Computed values

Formula, Method, Remark, Dissociation energy (T = 0 K) [eV]
the gas-phase dissociation ScH(tBu)2⁺ → Sc(tBu)2 + H⁺, ωB97M-V//ωB97X-D3(BJ), not checked against measurements, 10.04